Simulation summary

PBEsol predicts that LiCaCu2Al2 [Cmmm] has a shear modulus of 41 GPa and a Young's modulus of 100 GPa.